At the r2SCAN level, interstitial O in amorphous In-Ga-Zn oxide (In:Ga:Zn = 2:1:2) (charge 0, as a peroxide ion, with O bonded to Ga at 1.97 Å, In at 2.24 Å, and O bonded to Zn at 1.98 Å, Zn at 2.00 Å, Zn at 2.43 Å) (remark: a learned potential made the glass) shows an internuclear separation of the bonded O–O pair of 1.495 angstrom, a maximum harmonic wavenumber ν̃_max of the defect atoms, host held fixed of 845 cm⁻¹ and a mean Bader charge on those oxygen atoms of -0.72 e.